According to PBEsol, the scandium nickel carbide ScNiC2 in Amm2, no. 38 has an E_form of -0.4 eV/atom. At the PBEsol level, the lutetium scandium manganese carbide LuScMn4C4 in F222, no. 22 (+3.6% (001) biaxial strain) shows a calculated energy gap of 0.0 eV. At the PBEsol level, CaPd2SiP in I4mm, no. 107 (+1% uniaxial strain parallel to [100]) shows an electronic density of states near the Fermi level (within about 0.2 eV) of 0.444 states/eV per atom, an E_strain of 0.686 meV atom⁻¹ and a uniaxial stress (tension positive) of 1.314 GPa. At the evGW0@r2SCAN level, the lithium silver tantalum selenide LiAg2TaSe4 in I-4, no. 82 shows a calculated E_g (direct) of 2.829 eV. At the PET-MAD-S 1.6 (machine-learned potential) level, the titanium lead nitride Ti2PbN in R-3m, no. 166 shows a volume per atom of 15 Å^3/atom. At the SG4 level, AgAuSiSSe2 in P2_1, no. 4 (remark: doubtful: it includes the strain energy of another functional's geometry) shows an E_form of -0.2 eV/atom. According to OFR2, InGa4P2As3 in Imm2, no. 44 has an E_form of -0.4 eV/atom. At the SevenNet-l3i5 (machine-learned potential) level, MoAu5 intermetallic in Cmmm, no. 65 (remark: not the ground state) shows an E_form of 0.2 eV/atom. At the r2SCAN level, La2YSbAs in Pmc2_1, no. 26 shows a calculated density of 6.310 g/cm³, an average nearest-neighbour interatomic distance of 3.103 angstrom, an a of 4.327 angstrom, a unit cell dimension b of 8.288 angstrom, a unit-cell edge length c of 8.268 angstrom and an average nearest-neighbor distance at the 9-coordinate As site of 3.241 angstrom. At the PET-OMat-S (machine-learned potential) level, MoRh3Pt4 in I4/mmm (remark: without LO-TO splitting) shows a maximum zone-center phonon frequency (no LO-TO splitting) of 201 1/cm. At the MACE-MPA-0 (machine-learned potential) level, RhCo3Ni2Al6 intermetallic in I4/mmm, no. 139 shows an E_form of -0.7 eV/atom. At the HSE06+D3 level, NICl6 in P-421m shows a calculated density of 2.392 g/cm³, an average nearest-neighbour interatomic distance of 2.060 angstrom, an a of 9.671 angstrom, a unit-cell edge length c of 5.250 angstrom and an average nearest-neighbor distance at the 4-coordinate N site of 1.775 angstrom. According to PBEsol, the barium lanthanum ruthenium oxide Ba2LaRuO6 in R-3, no. 148 (-1.6% uniaxial strain parallel to [1-100]) has a net magnetic moment μ of 0.3 Bohr magnetons per atom. According to PET-OMAD-S (machine-learned potential), ordered HgSe0.125Te0.875 in Pmm2, no. 25 (-1.2% (001) biaxial strain) has an E_strain of 0.850 meV atom⁻¹ and a direction-averaged in-plane stress σ_ip (positive for tension) of -0.348 GPa. According to HSE12s, Zr2Si in I4/mcm has an electronic density of states near the Fermi level (within about 0.2 eV) of 0.296 states/eV per atom. At the PET-MAD-S 1.6 (machine-learned potential) level, In4SnC2S in P-6m2, no. 187 shows a lowest zone-centre optic mode frequency (negative when imaginary) of -35.40 1/cm.